DFT results

vdW-DF-cx gives hafnium germanate (C222_1, No. 20) (remark: doubtful: it includes the strain energy of another functional's geometry) a formation energy of -2.4 eV/atom. DFT (LDA) predicts that the Mg-Au-Sn compound Mg3Au4Sn (Im-3m, No. 229) (remark: doubtful: it includes the strain energy of another functional's geometry) has a formation energy of -0.5 eV/atom.